Zn3Al4Cr2O12 [C2/m] / r²SCAN+U / bulk elastic modulus 207 GPa
Cu₃PtPd₄ [No. 71] / r2SCAN / nearest-neighbour Cu–Cu distance 2.44 Å / d_NN(Pd–Cu) 2.59 Å / d_NN(Pt–Cu) 2.61 Å
Rh₃NaFr₂F₁₂ [No. 166] / r2SCAN / hole eff. mass (ab plane) 5.9 m₀
Cs₂SeCl₂F₄ [No. 139] / r²SCAN+SOC / energy separation of the spin-split valence bands 0.00 meV / valence-band linear Rashba/Dresselhaus spin-splitting coefficient 0.00 eV Å / conduction-band spin splitting 0.00 meV / linear spin-splitting coefficient of the conduction band 0.00 eV Å